Calculated properties

hybrid DFT (HSE06) run on rhombohedral Ga₄NP₂As (space group R3m) finished: calculated electronic band gap = 0.00 eV
DD-RSH-CAM run on rhombohedral KZn₂BSe₃Cl₂ (space group R32) finished: calculated electronic band gap = 4.46 eV
OFR2 run on Mg5ZnTeS2Se3 (space group P1) finished: calculated electronic band gap = 2.56 eV
AM05 run on tetragonal K₄Ca₄Bi₃As (space group I4mm) finished: calculated electronic band gap = 0.98 eV
hybrid DFT (HSE06) run on orthorhombic GaVO₄ (space group Cmcm) finished: calculated electronic band gap = 4.71 eV
DFT-LDA run on cubic WV₂ (space group Fd3̄m) finished: calculated electronic band gap = 0.00 eV
DFT (r2SCAN) run on hexagonal Ti₂Sn (space group P6̄2m) finished: calculated electronic band gap = 0.00 eV
r2SCAN+SOC run on Pt5Ag (space group Cmmm) finished: calculated electronic band gap = 0.00 eV
hybrid DFT (HSE06) run on cubic BaSrAgBi (space group F4̄3m) finished: calculated electronic band gap = 0.25 eV
HSE06+D3(BJ) run on As2OS2 (space group Cmc21) finished: calculated electronic band gap = 1.64 eV
r2SCAN-L run on orthorhombic TiV₂SiC₄ (space group Pmm2) finished: calculated electronic band gap = 0.00 eV
PBEsol+DMFT run on cubic NiSc (space group Pm3̄m) finished: calculated electronic band gap = 0.00 eV